Simulation summary

[OFR2] cubic ordered Cd₀.₅Zn₀.₅S (space group F-43m), Sᵢ[0] defect, 32-atom cell, from the pure elements (remark: doubtful: it includes the strain energy of another functional's geometry): formation energy = 1.39 eV